crystal, case, functional, remark, "difference in vacancy-mediated diffusion activation energy from Ir self-diffusion, taken as barrier difference less vacancy binding energy [eV]"
tin in place of an iridium atom in amorphous Ir45Ta55, mean of the per-site values, PBEsol on r²SCAN geometries, the same calculation in r2SCAN missed its lab check; a learned potential made the glass; only 2 sites gave a value; sites were chosen for an easy hop of the host's atom, -0.76